Calculations on arsenic dissolved at low concentration in rock-salt TiC (space group Fm-3m) with r2SCAN meta-GGA yield a solution energy of As on the C site of 1.43 eV, a solution energy of As on the C site at saturation of 2.55 eV and a misfit volume of substitutional arsenic on the carbon sublattice of 13.1 Å^3. Calculations on a dilute As solute in TiNb2C2 (space group C2/c) with r2SCAN meta-GGA yield a solution energy of As on the C site of 1.64 eV, a solution energy of As on the C site at saturation of 3.29 eV and a misfit volume of substitutional arsenic on the carbon sublattice of 12.7 Å^3. With r2SCAN meta-GGA, we obtain for arsenic dissolved at low concentration in ZrAl4C4 (space group P-3m1) a solution energy of As on the C site of 0.01 eV, a solution energy of As on the C site at saturation of 0.88 eV and a misfit volume of substitutional arsenic on the carbon sublattice of 14.9 Å^3. Calculations on a dilute As solute in Ti2SiC (space group P63/mmc) with r2SCAN meta-GGA yield a solution energy of As on the C site of 1.72 eV, a solution energy of As on the C site at saturation of 2.77 eV and a misfit volume of substitutional arsenic on the carbon sublattice of 14.5 Å^3. Calculations on arsenic dissolved at low concentration in Ti2NbC2 (space group C2/c) with r2SCAN meta-GGA yield a solution energy of As on the C site of 0.70 eV, a solution energy of As on the C site at saturation of 3.10 eV and a misfit volume of substitutional arsenic on the carbon sublattice of 13.2 Å^3. With r2SCAN meta-GGA, we obtain for arsenic dissolved at low concentration in TaV2C (space group Cmcm) a solution energy of As on the C site of -0.46 eV, a solution energy of As on the C site at saturation of 1.43 eV and a misfit volume of substitutional arsenic on the carbon sublattice of 12.4 Å^3.